Calculated properties

compound & space group & system & functional & magnetic moment of Mo [μB] \\
\hline
Rh & #225 & molybdenum as a solute on the (111) face, unreconstructed, with the B step (close-packed, with a triangular microfacet), on the vicinal (332) surface with terraces 12.3 Å wide, one Mo per 8.0 Å of step, with Mo attached to the step as an adatom & RPBE on rescaled PBEsol geometries & 0.0 \\